Computed values

| Crystal | Symmetry | Functional | Mixing energy relative to BP and BN in the F-43m structure [meV/atom] |
|---|---|---|---|
| B2PN | P-4m2 | LDA | 535.1 |